r²SCAN+rVV10 predicts that Ge₂H₁₂B₂N₂ [P2₁/c] has a mean distance d_avg of the 2 nearest atoms from the Ge site of 1.532 angstrom.

DFT-r2SCAN predicts that Sc₆Zn₆SnGe₂ [C2/m] has a mean distance d_avg of the 2 nearest atoms from the Ge site of 2.677 angstrom.